{"compound": "V2TiTe6", "space_group": "P-1", "method": "r²SCAN+rVV10", "remark": "metallic, and in good metals electrons carry most of the heat", "bulk over shear modulus": 1.98, "longitudinal sound speed [km/s]": 2.85, "transverse sound speed [km/s]": 1.57, "mean sound speed [km/s]": 1.75, "Debye temperature [K]": 173, "minimum lattice thermal conductivity [W/(m K)]": 0.37}
{"compound": "C15 Laves phase Rh2Ba", "method": "r2SCAN", "permittivity at 633 nm (ε1)": -3.6, "permittivity at 633 nm (ε2)": 23}
{"compound": "Ga2Cu4MgSc", "space_group": "P4/mmm", "method": "r2SCAN", "nearest neighbours (Cu–Ga) [Å]": 2.62, "nearest neighbours (Mg–Cu) [Å]": 2.62, "nearest neighbours (Sc–Cu) [Å]": 2.65}
{"compound": "ordered Ge0.125Si0.875O2", "space_group": "P3121", "method": "r2SCAN", "electron mass (in the ab plane) [m_e]": 0.58, "electron mass (along c) [m_e]": 0.57}